Calculated properties

Sn at the Σ3 (112)[1-10] symmetric tilt grain boundary of bcc W, 0.74 nm² per solute atom by r2SCAN (remark: this method missed its lab check) -> lowest segregation energy, referenced to a substitutional site in bulk W (negative values favour segregation) -0.46 eV